Computed values

r2SCAN+rVV10 run on LiMgSb in P63mc finished: density = 3.53 g/cm³, energy above competing phases = 75 meV/atom, cohesive energy = 2.68 eV/atom
DFT-r2SCAN run on eta-Hf3N2, (01-15) face finished: adsorption energy of whole N2 in r2SCAN = -3.31 eV
r2SCAN+rVV10 run on RbHgSbSe3 in P21/c, (111) surface finished: surface energy = 0.30 J/m2
DFT-r2SCAN run on yttrium hexaboride in Pm-3m finished: density = 3.73 g/cm³, energy above competing phases = 13 meV/atom, cohesive energy = 6.36 eV/atom, states at Fermi level = 0.11 per eV per atom; vs measured: density = 3.72 g/cm³ (288 K)